Simulation summary

Within ωB97X-D3(BJ), gaseous CoCp(C4H6) (name: (butadiene)(cyclopentadienyl)cobalt) is found to have a Hirshfeld charge q(Co) of 0.10 e, a Hirshfeld charge on the Cp ligand of 0.00 e and a Hirshfeld charge on the butadiene ligand of -0.09 e.